Computed values

Q: What does r2SCAN+rVV10 give for Ca5MgO6 (space group C2/m)?
A: The formation energy is -3.18 eV per atom.

Q: What does r2SCAN+rVV10 give for Ir1 S20 Ta9 (space group P-1)?
A: The formation energy is -1.11 eV per atom.

Task: estimate the r2SCAN+rVV10 result for Ge2 S5 Sb2 (space group P-3m1).
Answer: formation energy -0.22 eV per atom

Task: estimate the r2SCAN result for D023-ZrGa<sub>3</sub>.
Answer: formation energy -0.52 eV per atom

Task: estimate the r2SCAN result for K2RuO4 (space group Pnma).
Answer: formation energy -1.47 eV per atom

Q: What does r2SCAN give for Ge5 Ru3 Sm2 (space group P4/mnc)?
A: The formation energy is -0.69 eV per atom.

Task: estimate the HSE06 result for O4 Pt1 Sn1 (space group Cmmm).
Answer: formation energy -1.07 eV per atom

Q: What does r2SCAN give for Ag1 Ge16 Hf15 (space group Cm)?
A: The formation energy is -0.59 eV per atom.

Q: What does r2SCAN+rVV10 give for Br5 O3 Rb12 (space group P-62m)?
A: The formation energy is -1.49 eV per atom.

Task: estimate the r2SCAN result for Hg1 Mg3 Rh2 (space group P-3m1).
Answer: formation energy -0.40 eV per atom

Task: estimate the r2SCAN result for N6 Ta3 Y1 (space group P2<sub>1</sub>/m).
Answer: formation energy -1.38 eV per atom

Task: estimate the r2SCAN+rVV10 result for As7 Ga1 S48 Sb24 (space group Cm).
Answer: formation energy -0.28 eV per atom

Q: What does r2SCAN give for As8 Cu3 Zr4 (space group P-42m)?
A: The formation energy is -0.74 eV per atom.

Q: What does HSE06+D3 give for In1 Sb3 Te6 (space group R3m)?
A: The formation energy is -0.18 eV per atom.

Q: What does r2SCAN+rVV10 give for Bi5 Ir2 O12 (space group C2/m)?
A: The formation energy is -1.18 eV per atom.

Q: What does r2SCAN give for Hf4 N6 Sr1 (space group Cmcm)?
A: The formation energy is -1.84 eV per atom.

Q: What does HSE06+D3 give for Nb1 O56 Se7 Te16 (space group Cm)?
A: The formation energy is -0.88 eV per atom.

Q: What does r2SCAN+rVV10 give for ZrAsS (space group P4/nmm)?
A: The formation energy is -1.32 eV per atom.

Q: What does HSE06 give for Ba2 Hf1 O6 Ti1 (space group Fm-3m)?
A: The formation energy is -3.34 eV per atom.

Q: What does r2SCAN+rVV10 give for Ag3 Hg2 In3 Te8 (space group P-4)?
A: The formation energy is -0.26 eV per atom.

Task: estimate the r2SCAN+rVV10 result for smithite (AgAsS<sub>2</sub>) (space group C2/c).
Answer: formation energy -0.17 eV per atom

Q: What does r2SCAN give for Li1 O4 Rb2 V1 (space group Cmc2<sub>1</sub>)?
A: The formation energy is -2.44 eV per atom.

Q: What does r2SCAN give for Mn1 Sb3 (space group Im-3)?
A: The formation energy is -0.06 eV per atom.

Task: estimate the HSE06 result for Cu1 K1 S3 Th1 (space group Cmcm).
Answer: formation energy -1.65 eV per atom